With RPBE, we obtain for interstitial oxygen at the Σ3 (112)[1-10] symmetric tilt GB in IrAl (CsCl structure type) (solute coverage of one atom per 0.88 nm²) (remark: not checked against measurements) a lowest segregation energy relative to an interstitial site in bulk IrAl (negative = favored) of -1.60 eV.